Computed values

GGA-PBEsol predicts that the (100) surface of NaAuO2 (space group Cmcm) (9.0 Å film) has a surface formation energy of 0.2 J/m2. r2SCAN+rVV10 predicts that the (001) surface of CsVSe2 (space group C2/c) (10.6 Å film) (remark: doubtful: it includes the strain energy of another functional's geometry) has a surface formation energy of 0.5 J/m2. r²SCAN gives the (010) facet of AuCsPRb (space group Ama2) (d_slab = 11.4 Å) a surface formation energy of 0.5 J/m2. HSE predicts that the (101) surface of ScCuOS (space group P4/nmm) (13.2 Å film) (remark: doubtful: it includes the strain energy of another functional's geometry) has a surface formation energy of 0.2 J/m2. GGA-PBEsol gives the (110) facet of InPtY₂ (space group P4/mmm) (d_slab = 10.0 Å) a surface formation energy of 1.0 J/m2. PET-OMat-S (machine-learned potential) gives the (010) surface of Pt6NiZn2 (space group Fmmm) (11.2 Å film) a surface formation energy of 1.6 J/m2. HSE predicts that the (110) facet of Pd₄RuTi₃ (space group P4/mmm) (d_slab = 11.2 Å) (remark: doubtful: it includes the strain energy of another functional's geometry) has a surface formation energy of 1.9 J/m2. r2SCAN+SOC gives the (100) facet of C₅Ta₂WZr₂ (space group C2/m) (d_slab = 4.6 Å) (remark: doubtful: it includes the strain energy of another functional's geometry) a surface formation energy of 3.6 J/m2. r2SCAN+D4 predicts that the (010) facet of ClCsHORb (space group Cm) (d_slab = 6.5 Å) has a surface formation energy of 0.4 J/m2. MACE-MPA-0 (machine-learned potential) gives the (110) facet of AuCuNi₂ (space group P4mm) (d_slab = 5.7 Å) a surface formation energy of 1.5 J/m2. HSE gives the (101) surface of La4YGa5 (space group P4/mmm) (10.8 Å film) (remark: doubtful: it includes the strain energy of another functional's geometry) a surface formation energy of 1.2 J/m2. EAM (force field) predicts that the (112̄0) facet of AuFePt₂ (space group R3̄m) (d_slab = 4.1 Å) has a surface formation energy of 2.2 J/m2. GGA-PBEsol predicts that the (010) facet of Cu₂GeHgS₃Se (space group Cm) (d_slab = 3.9 Å) has a surface formation energy of 0.5 J/m2. DFT-LDA gives the (101) surface of Ti3Ru2 (space group P4/mmm) (9.0 Å film) (remark: doubtful: it includes the strain energy of another functional's geometry) a surface formation energy of 3.2 J/m2. GGA-PBEsol predicts that the (100) facet of AlCo₂Zr₂ (space group P4/mbm) (d_slab = 13.7 Å) has a surface formation energy of 2.2 J/m2. DFT-LDA predicts that the (010) surface of Rb4Hg2O (space group C2/m) (6.3 Å film) (remark: doubtful: it includes the strain energy of another functional's geometry) has a surface formation energy of 0.3 J/m2. DFT-LDA gives the (101) facet of NaPoSe₂ (space group I4₁/amd) (d_slab = 16.0 Å) (remark: doubtful: it includes the strain energy of another functional's geometry) a surface formation energy of 0.4 J/m2. PET-OMat-S (machine-learned potential) gives the (10-10) surface of Hf2V3Fe (space group P63/mmc) (4.4 Å film) a surface formation energy of 2.2 J/m2. GGA-PBEsol predicts that the (100) facet of ordered SrMg₀.₅Zn₀.₅Bi₂ (space group I4̄m2) (d_slab = 6.8 Å) has a surface formation energy of 0.7 J/m2. PET-OMat-S (machine-learned potential) gives the (001) facet of Au₃CuIn (space group P2₁/c) (d_slab = 8.3 Å) a surface formation energy of 0.7 J/m2. GGA-PBEsol gives the (010) facet of Nb₂O₈TaV (space group Imm2) (d_slab = 10.2 Å) (remark: not the ground state) a surface formation energy of 0.7 J/m2. GGA-PBEsol gives the (001) surface of WMo2Si6 (space group Fmmm) (20.3 Å film) a surface formation energy of 2.4 J/m2. PBEsol+U+D3(BJ) gives the (100) facet of Na₂O₄U (space group Pbam) (d_slab = 11.4 Å) a surface formation energy of 0.9 J/m2. vdW-DF2 gives the (11-20) surface of AgCu4Al3 (space group P3m1) (5.5 Å film) (remark: doubtful: it includes the strain energy of another functional's geometry) a surface formation energy of 0.9 J/m2.